[DFT (r2SCAN)] RhAu2Zn4 in I4/mmm: density of states at the Fermi energy including spin-orbit interaction = 0.38 per eV per atom
[DFT (r2SCAN)] Hf3Mn2Si3 in Cmcm: density of states at the Fermi energy including spin-orbit interaction = 0.54 per eV per atom, cohesion energy calculated with SO coupling = 5.52 eV/atom
[DFT (r2SCAN)] Mn4CoAuN2 in P-6m2: density of states at the Fermi energy including spin-orbit interaction = 0.43 per eV per atom
[DFT (r2SCAN)] ScPd2Bi in Fm-3m: density of states at the Fermi energy including spin-orbit interaction = 0.31 per eV per atom
[DFT (r2SCAN)] Y3Pd2PtIn3 in P-62m: density of states at the Fermi energy including spin-orbit interaction = 0.86 per eV per atom
[DFT (r2SCAN)] RhPtGa3 in Immm: density of states at the Fermi energy including spin-orbit interaction = 0.30 per eV per atom
[r²SCAN+rVV10] TlPdNpTe3 in P2_1/m: density of states at the Fermi energy including spin-orbit interaction = 0.47 per eV per atom
[DFT (r2SCAN)] Ta3Nb in P4/mmm: density of states at the Fermi energy including spin-orbit interaction = 1.31 per eV per atom, cohesion energy calculated with SO coupling = 7.22 eV/atom
[DFT (r2SCAN)] La3Pt4P2 in C2/m: density of states at the Fermi energy including spin-orbit interaction = 0.37 per eV per atom, cohesion energy calculated with SO coupling = 5.72 eV/atom
[DFT (r2SCAN)] Ba3InSn8 in P3m1: density of states at the Fermi energy including spin-orbit interaction = 0.33 per eV per atom
[DFT (r2SCAN)] Zr2IrGa3 in P6_3/mmc: density of states at the Fermi energy including spin-orbit interaction = 0.63 per eV per atom
[DFT (r2SCAN)] LaNiRhSb2 in P4/nmm: density of states at the Fermi energy including spin-orbit interaction = 0.39 per eV per atom
[r²SCAN+rVV10] BaMg6Bi4 in I4/mmm: density of states at the Fermi energy including spin-orbit interaction = 0.43 per eV per atom
[r²SCAN+rVV10] Sr2LaSnO in P4/mmm: density of states at the Fermi energy including spin-orbit interaction = 0.46 per eV per atom
[r²SCAN+rVV10] RbCuAmS3 in Cmcm: density of states at the Fermi energy including spin-orbit interaction = 0.43 per eV per atom
[DFT (r2SCAN)] YAu2Zn2 in I4/mmm: density of states at the Fermi energy including spin-orbit interaction = 0.43 per eV per atom
[DFT (r2SCAN)] Pd6PtSi in R-3: density of states at the Fermi energy including spin-orbit interaction = 0.53 per eV per atom
[DFT (r2SCAN)] InSn3 in P-6m2: density of states at the Fermi energy including spin-orbit interaction = 0.54 per eV per atom
[DFT (r2SCAN)] MgHfCoIr in F-43m: density of states at the Fermi energy including spin-orbit interaction = 0.35 per eV per atom, cohesion energy calculated with SO coupling = 5.24 eV/atom
[r²SCAN+rVV10] BiIn2CrS6 in P2_1/m: density of states at the Fermi energy including spin-orbit interaction = 0.09 per eV per atom
[DFT (r2SCAN)] La2IrCuGe4 in Amm2: density of states at the Fermi energy including spin-orbit interaction = 0.33 per eV per atom
[DFT (r2SCAN)] Ir3Te2Se4 in C2/m: density of states at the Fermi energy including spin-orbit interaction = 0.31 per eV per atom
[DFT (r2SCAN)] WCoB in Pnma: density of states at the Fermi energy including spin-orbit interaction = 0.20 per eV per atom, cohesion energy calculated with SO coupling = 6.50 eV/atom
[DFT (r2SCAN)] W2CrFe3 in R-3m: density of states at the Fermi energy including spin-orbit interaction = 1.22 per eV per atom, cohesion energy calculated with SO coupling = 5.22 eV/atom